We ran r2SCAN on Sc2MgPt3 (P4/mmm) and found that its plasma frequency is 6.72 eV, its rms Fermi velocity is 8.31 ×10⁵ m/s, its resistivity times mean free path is 9.43 ×10⁻¹⁶ Ω m², its lowest plasma frequency is 6.53 eV, its highest plasma frequency is 7.07 eV and its resistivity times mean free path along best axis is 8.56 ×10⁻¹⁶ Ω m².
We ran r2SCAN on AgPd6Se8 (R-3) and found that its volume is 21 Å³ per atom.